Simulation summary

Compound & Space group & Theory & Computed direct band gap [eV] \\
\hline
Li4CdZnIn4Se4S6 & C2 & HSE & 2.82 \\